r2SCAN+rVV10 on r2SCAN geometries predicts that cleavage through a sheet of Cu on Ru sites in the (0001) plane of Ru (ruthenium) (space group P63/mmc, No. 194) (Cu areal density 3.95 nm⁻², i.e. 1 per 4 in-plane primitive cells, uncharged cell, interlayer spacing 2.13 Å at the cut) (remark: the same calculation in r2SCAN missed its lab check) has a segregation energy per Cu atom from the bulk to the relaxed fracture surface (negative for an embrittler) of -1.01 eV and a relative change in relaxed work of separation with respect to the pure crystal of -9.8 %.